Calculated properties

1. HfNb5C3N3 in P3m1, neutral carbon vacancy defect (site 3 of 3), 48-site supercell, all Δμ = 0 relative to the elemental phases: GGA-PBEsol defect formation energy 1.1 eV
2. rock-salt scandium mononitride, neutral scandium vacancy defect, 32-atom simulation cell, Sc-rich chemical potentials: LAK (remark: doubtful: it includes the strain energy of another functional's geometry) defect formation energy 9.8 eV
3. Sn2Ge6SeTe7 in P1, neutral interstitial tin, 32-site supercell, all Δμ = 0 relative to the elemental phases: vdW-DF (remark: doubtful: it includes the strain energy of another functional's geometry) defect formation energy 3.7 eV
4. Ga3AlN2Sb2 in P1, neutral antimony vacancy defect (next to 2 Al, 2 Ga and 4 Sb), 32-site supercell, all Δμ = 0 relative to the elemental phases: HSE (remark: doubtful: it includes the strain energy of another functional's geometry) defect formation energy 0.9 eV
5. InGa5P6 in P-4m2, neutral In-on-Ga antisite (site 3 of 3), 24-atom cell, from the pure elements: r²SCAN defect formation energy 0.5 eV
6. Ti3CrN4 in Pmmm, neutral antisite chromium on the titanium sublattice (site 1 of 2), 32-site supercell, all Δμ = 0 relative to the elemental phases: r²SCAN defect formation energy 2.3 eV
7. MgTi2Sn in P4/mmm, neutral magnesium vacancy defect, 32-site supercell, all Δμ = 0 relative to the elemental phases: r2SCAN+SOC defect formation energy 1.5 eV
8. PdNi3Ga3Al in R3, neutral aluminum vacancy defect, 32-site supercell, all Δμ = 0 relative to the elemental phases: MACE-MPA-0 (machine-learned potential) defect formation energy 2.3 eV
9. Sn5Ge2Si3 in Imm2, neutral Ge vacancy (site 2 of 2), 30-atom cell, from the pure elements: r²SCAN defect formation energy 2.1 eV
10. FeIrO4 in I41md, neutral Ir vacancy, 24-atom cell, from the pure elements: LDA (remark: doubtful: it includes the strain energy of another functional's geometry) defect formation energy 5.1 eV
11. BiSb5Se3Te6 in P3m1, neutral antisite selenium on the tellurium sublattice (site 5 of 6), 45-site supercell, all Δμ = 0 relative to the elemental phases: optB88-vdW (remark: doubtful: it includes the strain energy of another functional's geometry) defect formation energy -0.3 eV
12. MoN (molybdenum mononitride) in P63/mmc, neutral molybdenum vacancy defect (site 2 of 2), 32-atom simulation cell, N-rich chemical potentials: AM05 (remark: doubtful: it includes the strain energy of another functional's geometry) defect formation energy -0.4 eV
13. Mg2GeSi2O8 in C2/m, neutral Mg vacancy, 26-atom cell, from the pure elements: TPSS (remark: doubtful: it includes the strain energy of another functional's geometry) defect formation energy 8.7 eV
14. Ge6Si5C3 in Cm, neutral silicon vacancy defect (site 5 of 5), 28-site supercell, all Δμ = 0 relative to the elemental phases: HSE (remark: doubtful: it includes the strain energy of another functional's geometry) defect formation energy 2.1 eV
15. KH3Cu2P2O8F2 in C2/m, neutral oxygen vacancy defect (site 3 of 3), 36-site supercell, all Δμ = 0 relative to the elemental phases: SevenNet-0 (machine-learned potential) defect formation energy 3.4 eV
16. Ga5N2As3 in C2, neutral nitrogen vacancy defect, 30-site supercell, all Δμ = 0 relative to the elemental phases: SevenNet-l3i5 (machine-learned potential) defect formation energy 0.8 eV